{"compound": "rhombohedral La4GdSe5", "space_group": "R-3m", "method": "r2SCAN+rVV10", "electrons per atom (filled shells, La 5d)": 2.1, "electrons per atom (filled shells, La 4f)": 0.2, "band centre from the Fermi level (filled shells, La 4f) [eV]": -2.24, "electrons per atom (filled shells, Gd 5d)": 2.1, "electrons per atom (filled shells, Gd 4f)": 7.1, "band centre from the Fermi level (filled shells, Gd 4f) [eV]": -6.21}
{"compound": "cubic TiCoRhSi", "space_group": "F-43m", "method": "r²SCAN", "electrons per atom (filled shells, Si 3p)": 3.2, "band centre from the Fermi level (filled shells, Si 3p) [eV]": -4.75}
{"compound": "tetragonal TaRu2Rh", "space_group": "P4/mmm", "method": "r²SCAN", "electrons per atom (filled shells, Ta 5d)": 3.8, "band centre from the Fermi level (filled shells, Ta 5d) [eV]": -2.97, "electrons per atom (filled shells, Ru 4d)": 7.2, "band centre from the Fermi level (filled shells, Ru 4d) [eV]": -2.64, "electrons per atom (filled shells, Rh 4d)": 8.2, "band centre from the Fermi level (filled shells, Rh 4d) [eV]": -3.07}
{"compound": "tetragonal Hf3Ni12Ga", "space_group": "P4/mmm", "method": "r²SCAN", "electrons per atom (filled shells, Ga 4p)": 2.5, "band centre from the Fermi level (filled shells, Ga 4p) [eV]": -4.29}
{"compound": "tetragonal Y5Ag4Al", "space_group": "P4/mmm", "method": "r²SCAN", "electrons per atom (filled shells, Y 4d)": 2.1, "band centre from the Fermi level (filled shells, Y 4d) [eV]": -1.93, "electrons per atom (filled shells, Ag 4d)": 9.7, "band centre from the Fermi level (filled shells, Ag 4d) [eV]": -5.24, "electrons per atom (filled shells, Al 3p)": 2.3, "band centre from the Fermi level (filled shells, Al 3p) [eV]": -2.02}
{"compound": "YNi4ZnSn2", "space_group": "R-3m", "method": "r²SCAN", "electrons per atom (filled shells, Sn 5s)": 1.4, "band centre from the Fermi level (filled shells, Sn 5s) [eV]": -8.43, "electrons per atom (filled shells, Sn 5p)": 3.2, "band centre from the Fermi level (filled shells, Sn 5p) [eV]": -3.74}
{"compound": "cubic Cu3ZnTe4", "space_group": "P-43m", "method": "r²SCAN", "electrons per atom (filled shells, Te 5p)": 4.6, "band centre from the Fermi level (filled shells, Te 5p) [eV]": -2.75}
{"compound": "orthorhombic Ca3Cu2Si3", "space_group": "Cmcm", "method": "r²SCAN", "electrons per atom (filled shells, Cu 3d)": 9.8, "band centre from the Fermi level (filled shells, Cu 3d) [eV]": -3.28, "electrons per atom (filled shells, Si 3p)": 3.7, "band centre from the Fermi level (filled shells, Si 3p) [eV]": -2.18}
{"compound": "triclinic C8H12Cl2N2O2", "space_group": "P-1", "method": "r2SCAN+rVV10", "electrons per atom (filled shells, N 2p)": 3.3, "band centre from the valence band top (filled shells, N 2p) [eV]": -4.90, "electrons per atom (filled shells, Cl 3p)": 5.1, "band centre from the valence band top (filled shells, Cl 3p) [eV]": -2.61}
{"compound": "tetragonal W2Co", "space_group": "I4/mcm", "method": "r²SCAN", "electrons per atom (filled shells, W 5d)": 5.0, "band centre from the Fermi level (filled shells, W 5d) [eV]": -2.91, "electrons per atom (filled shells, Co 3d)": 7.8, "band centre from the Fermi level (filled shells, Co 3d) [eV]": -2.66}
{"compound": "monoclinic Y6InGe2Se3", "space_group": "C2/m", "method": "r2SCAN+rVV10", "electrons per atom (filled shells, Ge 4s)": 1.4, "band centre from the Fermi level (filled shells, Ge 4s) [eV]": -8.09, "electrons per atom (filled shells, Ge 4p)": 3.2, "band centre from the Fermi level (filled shells, Ge 4p) [eV]": -1.68, "electrons per atom (filled shells, Se 4p)": 4.6, "band centre from the Fermi level (filled shells, Se 4p) [eV]": -4.38}
{"compound": "La2Bi2TeSe", "space_group": "P4mm", "method": "r2SCAN+rVV10", "electrons per atom (filled shells, La 5d)": 1.9, "electrons per atom (filled shells, La 4f)": 0.2, "band centre from the Fermi level (filled shells, La 4f) [eV]": -1.51, "electrons per atom (filled shells, Bi 6s)": 1.7, "band centre from the Fermi level (filled shells, Bi 6s) [eV]": -10.60, "electrons per atom (filled shells, Bi 6p)": 3.3}
{"compound": "monoclinic NH4BAsO4F", "space_group": "Cc", "method": "r2SCAN+rVV10", "electrons per atom (filled shells, F 2p)": 5.6, "band centre from the valence band top (filled shells, F 2p) [eV]": -3.04}
{"compound": "tetragonal Ca2YAu", "space_group": "P4mm", "method": "r²SCAN", "electrons per atom (filled shells, Y 4d)": 2.3, "band centre from the Fermi level (filled shells, Y 4d) [eV]": -1.71, "electrons per atom (filled shells, Au 5d)": 9.7, "band centre from the Fermi level (filled shells, Au 5d) [eV]": -4.97}
{"compound": "monoclinic RhPt4In", "space_group": "C2/m", "method": "r²SCAN", "electrons per atom (filled shells, Rh 4d)": 8.3, "band centre from the Fermi level (filled shells, Rh 4d) [eV]": -2.41, "electrons per atom (filled shells, Pt 5d)": 9.0, "band centre from the Fermi level (filled shells, Pt 5d) [eV]": -3.28, "electrons per atom (filled shells, In 5s)": 1.1, "band centre from the Fermi level (filled shells, In 5s) [eV]": -7.10}
{"compound": "Rb3CePr2Se6", "space_group": "C2/m", "method": "r2SCAN+rVV10", "electrons per atom (filled shells, Rb 4p)": 6.0, "band centre from the valence band top (filled shells, Rb 4p) [eV]": -11.62, "electrons per atom (filled shells, Ce 5d)": 1.7, "electrons per atom (filled shells, Ce 4f)": 1.2, "band centre from the valence band top (filled shells, Ce 4f) [eV]": -0.21, "electrons per atom (filled shells, Pr 5d)": 1.8}
{"compound": "monoclinic Cs2TiTe2S", "space_group": "C2/m", "method": "r2SCAN+rVV10", "electrons per atom (filled shells, Te 5p)": 4.9, "band centre from the valence band top (filled shells, Te 5p) [eV]": -0.87, "electrons per atom (filled shells, S 3p)": 4.8, "band centre from the valence band top (filled shells, S 3p) [eV]": -2.72}
{"compound": "layered perovskite K2La2Ti3O10", "method": "r²SCAN", "electrons per atom (filled shells, K 3p)": 6.0, "band centre from the valence band top (filled shells, K 3p) [eV]": -11.65, "electrons per atom (filled shells, La 5d)": 1.1, "band centre from the valence band top (filled shells, La 5d) [eV]": -2.66, "electrons per atom (filled shells, La 4f)": 0.2, "band centre from the valence band top (filled shells, La 4f) [eV]": -1.61}
{"compound": "monoclinic La6Rh2In", "space_group": "C2/m", "method": "r²SCAN", "electrons per atom (filled shells, La 5d)": 2.2, "band centre from the Fermi level (filled shells, La 5d) [eV]": -1.55, "electrons per atom (filled shells, La 4f)": 0.2, "band centre from the Fermi level (filled shells, La 4f) [eV]": -1.50, "electrons per atom (filled shells, Rh 4d)": 8.2, "band centre from the Fermi level (filled shells, Rh 4d) [eV]": -2.71}
{"compound": "monoclinic Ca2Al2SiO7", "space_group": "P21", "method": "r²SCAN", "electrons per atom (filled shells, Al 3p)": 0.7, "band centre from the valence band top (filled shells, Al 3p) [eV]": -3.16, "electrons per atom (filled shells, Si 3p)": 0.9, "band centre from the valence band top (filled shells, Si 3p) [eV]": -4.18, "electrons per atom (filled shells, O 2p)": 5.2, "band centre from the valence band top (filled shells, O 2p) [eV]": -2.20}
{"compound": "orthorhombic NiTeSe", "space_group": "Pmn21", "method": "r²SCAN", "electrons per atom (filled shells, Se 4p)": 4.5, "band centre from the Fermi level (filled shells, Se 4p) [eV]": -4.23}
{"compound": "ScNiAlN", "space_group": "P4/nmm", "method": "r²SCAN", "electrons per atom (filled shells, N 2p)": 4.3, "band centre from the Fermi level (filled shells, N 2p) [eV]": -4.72}
{"compound": "Cs3ScPo3", "space_group": "C2/m", "method": "r2SCAN+rVV10", "electrons per atom (filled shells, Cs 5p)": 6.0, "band centre from the valence band top (filled shells, Cs 5p) [eV]": -8.56, "electrons per atom (filled shells, Sc 3d)": 1.7, "band centre from the valence band top (filled shells, Sc 3d) [eV]": -0.96, "electrons per atom (filled shells, Po 6p)": 5.0, "band centre from the valence band top (filled shells, Po 6p) [eV]": -0.91}
{"compound": "orthorhombic ScHfCu6", "space_group": "Pmm2", "method": "r²SCAN", "electrons per atom (filled shells, Sc 3d)": 2.0, "band centre from the Fermi level (filled shells, Sc 3d) [eV]": -2.43, "electrons per atom (filled shells, Hf 5d)": 3.4, "band centre from the Fermi level (filled shells, Hf 5d) [eV]": -2.73, "electrons per atom (filled shells, Cu 3d)": 9.7, "band centre from the Fermi level (filled shells, Cu 3d) [eV]": -3.37}